First-principles data

## triclinic Cr2O24P6SbTi3 in P1, no. 1
r2SCAN+U results
electron occupation of the 5p subshell per antimony atom: 1.3
occupied Sb 5p band center relative to the valence band maximum: -6.67 eV
electron occupation of the 3p subshell per phosphorus atom: 1.0
occupied P 3p band center relative to the valence band maximum: -7.44 eV
electron occupation of the 2p subshell per oxygen atom: 5.0
occupied O 2p band center relative to the valence band maximum: -5.21 eV

## cubic InNb6W in Pm-3, no. 200
r²SCAN results
electron occupation of the 4d subshell per niobium atom: 4.3
niobium 4d band centre (filled states only, Fermi level at zero): -1.83 eV
electron occupation of the 5d subshell per tungsten atom: 4.8
tungsten 5d band centre (filled states only, Fermi level at zero): -1.93 eV
electron occupation of the 5s subshell per indium atom: 1.0
indium 5s band centre (filled states only, Fermi level at zero): -6.58 eV

## orthorhombic CoRh5Zr6 in Immm, no. 71
r²SCAN results
electron occupation of the 4d subshell per zirconium atom: 2.9
zirconium 4d band centre (filled states only, Fermi level at zero): -2.89 eV
electron occupation of the 3d subshell per cobalt atom: 7.7
cobalt 3d band centre (filled states only, Fermi level at zero): -2.57 eV
electron occupation of the 4d subshell per rhodium atom: 8.3
rhodium 4d band centre (filled states only, Fermi level at zero): -3.27 eV

## PaS2I in Pmmn
r2SCAN+rVV10 results
electron occupation of the 6d subshell per protactinium atom: 2.7
electron occupation of the 5f subshell per protactinium atom: 1.7
occupied Pa 5f band center relative to the valence band maximum: -1.77 eV
electron occupation of the 3p subshell per sulfur atom: 4.3
occupied S 3p band center relative to the valence band maximum: -2.81 eV
electron occupation of the 5p subshell per iodine atom: 5.0

## orthorhombic Ge5La2 in Cmmm, no. 65
r²SCAN results
electron occupation of the 4p subshell per germanium atom: 2.6
germanium 4p band centre (filled states only, Fermi level at zero): -2.79 eV

## hexagonal B4VZr in P6/mmm, no. 191
r²SCAN results
electron occupation of the 4d subshell per zirconium atom: 3.0
zirconium 4d band centre (filled states only, Fermi level at zero): -3.98 eV
electron occupation of the 3d subshell per vanadium atom: 3.9
vanadium 3d band centre (filled states only, Fermi level at zero): -3.34 eV
electron occupation of the 2p subshell per boron atom: 2.5
boron 2p band centre (filled states only, Fermi level at zero): -5.62 eV

## tetragonal FePdPtZn in I-4m2, no. 119
r²SCAN results
electron occupation of the 3d subshell per iron atom: 6.5
iron 3d band centre (filled states only, Fermi level at zero): -4.00 eV
electron occupation of the 4d subshell per palladium atom: 9.4
palladium 4d band centre (filled states only, Fermi level at zero): -3.68 eV
electron occupation of the 5d subshell per platinum atom: 9.2
platinum 5d band centre (filled states only, Fermi level at zero): -3.85 eV

## cubic At6Cs2GdLi in Fm-3m, no. 225
r2SCAN+rVV10 results
electron occupation of the 5p subshell per cesium atom: 6.0
occupied Cs 5p band center relative to the valence band maximum: -7.99 eV
electron occupation of the 5d subshell per gadolinium atom: 1.9
occupied Gd 5d band center relative to the valence band maximum: -2.30 eV
electron occupation of the 4f subshell per gadolinium atom: 7.1
occupied Gd 4f band center relative to the valence band maximum: -4.94 eV

## trigonal InO8Re2Tl in P-3m1, no. 164
r²SCAN results
electron occupation of the 5p subshell per indium atom: 0.4
occupied In 5p band center relative to the valence band maximum: -4.66 eV
electron occupation of the 5d subshell per rhenium atom: 3.9
occupied Re 5d band center relative to the valence band maximum: -5.69 eV
electron occupation of the 2p subshell per oxygen atom: 4.7
occupied O 2p band center relative to the valence band maximum: -3.55 eV

## orthorhombic MoNiSi in Pnma, no. 62
r²SCAN results
electron occupation of the 4d subshell per molybdenum atom: 5.4
molybdenum 4d band centre (filled states only, Fermi level at zero): -2.95 eV
electron occupation of the 3d subshell per nickel atom: 8.9
nickel 3d band centre (filled states only, Fermi level at zero): -2.62 eV
electron occupation of the 3p subshell per silicon atom: 2.9
silicon 3p band centre (filled states only, Fermi level at zero): -4.50 eV

## monoclinic Na3Te6Th2Tl in C2/m, no. 12
r2SCAN+rVV10 results
electron occupation of the 6s subshell per thallium atom: 1.9
occupied Tl 6s band center relative to the valence band maximum: -4.39 eV
electron occupation of the 6p subshell per thallium atom: 1.2
electron occupation of the 6d subshell per thorium atom: 2.4
electron occupation of the 5f subshell per thorium atom: 0.6
occupied Th 5f band center relative to the valence band maximum: -1.68 eV

## tetragonal P2SSc4Se in I-4m2, no. 119
r²SCAN results
electron occupation of the 3d subshell per scandium atom: 1.9
scandium 3d band centre (filled states only, Fermi level at zero): -3.48 eV
electron occupation of the 3p subshell per phosphorus atom: 4.1
phosphorus 3p band centre (filled states only, Fermi level at zero): -3.51 eV
electron occupation of the 4p subshell per selenium atom: 4.7
selenium 4p band centre (filled states only, Fermi level at zero): -5.09 eV